Simulation summary

- gallium monoarsenide (#216), Cu_Ga substitutional defect in the Ga core of a pure-edge Lomer dislocation, Burgers vector 1/2⟨110⟩, line along ⟨110⟩, glide plane (001), core structure: 5/7 ring, one defect per 16.0 Å of line: r2SCAN (remark: not checked against measurements; includes the potential of a charged line, which depends on the cell; the crystal between the cell's cores is strongly sheared) ε(0/-1) − E_VBM,bulk at the core 0.34 eV